Calculations on TiMo (Pm-3m, #221) with DFT (PBE) yield a density of states within about 0.4 eV of the Fermi energy of 1.433 states/eV per atom.
Calculations on AgTeSe2 (I4/mmm) with MACE-MPA-0 (machine-learned potential) yield a ΔEf of -0.02 eV per atom.
Calculations on a freestanding sheet of HfSSe (P3m1, #156) (2L) with DFT (PBE) yield a computed VBM–CBM gap of 0.57 eV.
With r2SCAN meta-GGA, we obtain for rutile GeO2(101) (P42/mnm, #136) (t_film = 4.8 Å) an average nearest-neighbour interatomic distance of 1.733 angstrom, a slab thickness between the outermost nuclei of 4.125 angstrom and a smallest interatomic separation of 1.729 angstrom.
Calculations on orthorhombic KCNS(010) (t_film = 13.1 Å) with r2SCAN+rVV10 yield a computed Eg (direct) of 4.637 eV.
Calculations on Sn substituting for Al (next to 3 As and 1 P) in Al3PAs2 (P3m1) (8.33% Sn) with DFT-LDA yield a computed width of the largest electronic gap close to EF of 1.016 eV and a computed energy of the lowest unoccupied state relative to the highest occupied state of 0.000 eV.
With DFT (PBEsol), we obtain for TiSi(100) (Cmmm, #65) (t_film = 9.0 Å) (remark: doubtful: it includes the strain energy of another functional's geometry) a specific surface energy of 1.75 J m-2.
Calculations on NbWS2Se2 (Pm, #6) with rVV10 yield a ΔEf of -0.82 eV per atom.
With MACE-MPA-0+D3(BJ) (machine-learned potential), we obtain for Hf4ZrS10 (C2/m) (remark: without LO-TO splitting) a top zone-centre optical mode of 331 1/cm.
Calculations on MnCoPd2(110) (Pmmm, #47) (t_film = 4.4 Å) with DFT (PBE) yield a specific surface energy of 1.46 J m-2.
Calculations on Li2NbBiO6 (R3, #146) with DFT (PBEsol) yield an a of 5.345 angstrom and a lattice constant c of 14.31 angstrom.
Calculations on a freestanding sheet of Sb2Te3 (Pnma, #62) (2L) with PBEsol+D3(BJ) yield a computed Eg (direct) of 0.630 eV.
With PET-OMAD-S (machine-learned potential), we obtain for HfN(10-10) (P63/mmc, #194) (t_film = 10.9 Å) a specific surface energy of 2.04 J m-2.
Calculations on SrBaH4(101) (P4/mmm, #123) (t_film = 14.1 Å) with DFT (PBE) yield a specific surface energy of 0.25 J m-2.
Calculations on NiTi2 (Fm-3m, #225) with DFT (PBEsol) yield a density of states within about 0.4 eV of the Fermi energy of 1.558 states/eV per atom.
With r2SCAN meta-GGA, we obtain for a neutral Ge antisite on the Pb site (next to 1 Ge and 3 Si) in Pb3Ge2Si (P3m1, #156) (supercell size: 24 atoms) a density of states within about 0.4 eV of the Fermi energy of 0.152 states/eV per atom.
With DFT-LDA, we obtain for InAl2As3(100) (I-4m2, #119) (t_film = 8.2 Å) a specific surface energy of 0.80 J m-2.
With DFT (PBEsol), we obtain for Pb substituting for Al in Ga2AlPSb2 (P3m1) (1 in 4) an a of 4.224 angstrom, a lattice constant c of 10.37 angstrom, an avg. dopant–NN distance (4 neighbors) of 2.862 angstrom and a ΔV_atom/V_atom of 2.916 %.
Calculations on Cs2Te3 (Cmc21, #36) with PW91 yield an average electron effective mass of 0.53 m_e.
Calculations on a neutral Te antisite on the Bi site (site 2 of 2) in SnBi4Te7 (P-3m1, #164) (36-atom supercell, elemental reference states) with LAK (remark: doubtful: it includes the strain energy of another functional's geometry) yield an E_form of 1.39 eV.
Calculations on TaNbC(11-20) (P3m1, #156) (t_film = 7.8 Å) with DFT (PBE) yield a density of states within about 0.2 eV of the Fermi energy of 0.631 states/eV per atom.
With PET-OMat-S (machine-learned potential), we obtain for the (10-10) surface of RhCo (R-3m) (6.1 Å film) a specific surface energy of 2.24 J m-2.
Calculations on CuGaS2(11-20) (P3m1, #156) (t_film = 5.6 Å) with DFT (PBEsol) (remark: doubtful) yield an average nearest-neighbour interatomic distance of 2.224 angstrom and a smallest interatomic separation of 2.155 angstrom.
Calculations on hexagonal Laves phase ZrAl2(10-10) (t_film = 13.7 Å) with DFT (PBE) yield a density of states within about 0.2 eV of the Fermi energy of 0.514 states/eV per atom.